First-principles data

## F impurity at the Σ7 (321)[-111] symmetric tilt grain boundary of face-centered cubic Cu, one segregated atom for every 0.96 nm² of boundary
RPBE results
remark: the same calculation in r2SCAN missed its lab check
segregation energy from a substitutional site in bulk Cu (negative if bound) (most stable site): -0.88 eV